Computed values

one Hf atom on free-standing pristine monolayer 1H-MoS2 by rev-vdW-DF2 on r2SCAN+rVV10 geometries (remark: the same calculation in r2SCAN+rVV10 missed its lab check; a lower state that displaces an atom of the sheet isn't counted) → binding energy at the most stable site, relative to the free atom (positive = bound) 2.79 eV
Al (Fm$\bar{3}$m), O-S pair (interstitial O and S off-centre on a vacant Al site), 108-site supercell, 2.94 Å apart, sharing 1 host neighbour, O beside 4 Al, S beside 3 Al by RPBE on rescaled r2SCAN geometries (remark: not checked against measurements; takes r2SCAN's k-mesh correction, which is too large for this functional; may include binding to the vacancy beside S) → binding energy (positive for attraction) 0.218 eV
Ru (P63/mmc), O-O pair (interstitial O), 96-site supercell, 3.10 Å apart, sharing no host neighbours, each O beside 4 Ru by PBEsol on rescaled r2SCAN geometries (remark: not checked against measurements; the interaction reaches far, so further shells and periodic images may matter) → binding energy (positive for attraction) 0.418 eV
one Ir atom on free-standing pristine graphene, at 4% biaxial tension by r2SCAN+rVV10 (remark: this method missed its lab check) → binding energy at the most stable site, relative to the free atom (positive = bound) 1.56 eV, transition-state energy for penetration relative to the free atom 3.20 eV, energy at the most stable site relative to bulk Ir 6.03 eV, E$_{TS}$ for penetration vs. bulk Ir 10.79 eV